rhombohedral N1 O1 P2 Sc1 Th2 [#160] / hybrid DFT (HSE06) / calculated minimum direct energy gap: 1.81 eV
orthorhombic O2 Sc1 Zn1 [#71] / DFT (r2SCAN) / calculated minimum direct energy gap: 2.09 eV
orthorhombic As1 Mg1 P1 Sn1 [#24] / hybrid DFT (HSE06) / calculated minimum direct energy gap: 1.72 eV
monoclinic Hf1 N4 Si2 [#15] / DFT (r2SCAN) / calculated minimum direct energy gap: 2.87 eV
orthorhombic O2 Rb1 V1 [#46] / r²SCAN+U / calculated minimum direct energy gap: 1.14 eV
orthorhombic Ag1 Br2 Cs1 [#63] / hybrid DFT (HSE06) / calculated minimum direct energy gap: 3.73 eV
rhombohedral LiAsF₆ (lithium hexafluoroarsenate) [#148] / hybrid DFT (HSE06) / calculated minimum direct energy gap: 8.39 eV
orthorhombic C3 I2 Sr3 [#63] / hybrid DFT (HSE06) / calculated minimum direct energy gap: 1.64 eV
trigonal Mn2 O6 Tc1 [#162] / hybrid DFT (HSE06) / calculated minimum direct energy gap: 2.30 eV
orthorhombic Ag₂SiO₃ (silver metasilicate) [#19] / hybrid DFT (HSE06) / calculated minimum direct energy gap: 2.03 eV / calculated band gap with SOC: 2.01 eV
orthorhombic Mo1 O4 P1 [#62] / hybrid DFT (HSE06) / calculated minimum direct energy gap: 3.03 eV
monoclinic Cd2 Ir1 Mg1 O6 [#14] / hybrid DFT (HSE06) / calculated minimum direct energy gap: 1.25 eV / ρ: 7.89 g/cm³ / formation energy ΔE_cp relative to the most competing phases: 32 meV atom⁻¹
orthorhombic CaSc₂O₄ (calcium scandate) [#62] / hybrid DFT (HSE06) / calculated minimum direct energy gap: 5.22 eV
rhombohedral Al3 In1 O6 [#155] / DFT (r2SCAN) / calculated minimum direct energy gap: 2.41 eV
Ge2C [P42/ncm] / DFT (r2SCAN) / calculated minimum direct energy gap: 1.46 eV
monoclinic S9 Sb2 Sc4 [#12] / r²SCAN+rVV10 / calculated minimum direct energy gap: 1.04 eV